1. zinc-blende InP (F-43m, #216), Ni_i migration, path: the lowest for long-range travel, charge 0: r²SCAN (remark: this method missed its lab check) activation volume for migration (positive when the barrier increases with pressure) -0.8 Å³, ∂Em/∂ε_biax in the (001) plane, tensile strain positive 3 meV/%, (∂Em/∂ε)_min over orientations, uniaxial stress along [110], tension positive -25 meV/%, maximum strain derivative of the migration barrier over orientations, uniaxial stress along [110] (tensile strain positive) 29 meV/%
2. wurtzite BeO (P6_3mc, #186), Ag_i migration, path: the lowest for long-range travel within one plane, charge 0: GGA-PBEsol (remark: a rival form or path lies close; not checked against measurements) activation volume for migration (positive when the barrier increases with pressure) 3.8 Å³